Calculated properties

At the DFT-r2SCAN level, AuF (I41/amd) shows a DOS effective mass m$_{d}$* of the conduction band of 1.5 m₀, an effective density of states for electrons at T = 300 K of 4.5e+19 cm⁻³, an energy separation to the next conduction band of 1.58 eV, an effective hole mass of 1.8 m₀, a m*$_{DOS}$,h of 4.9 m₀ and an effective density of states at the valence band edge at 300 K of 2.7e+20 cm⁻³.